## BiSb7F40 in P-1
rev-vdW-DF2 results
density: 4.23 g/cm³
energy above competing phases: 0 meV/atom

## KBaBiO4 in P4/nmm
r²SCAN+rVV10 results
net moment: 0.0 μB per atom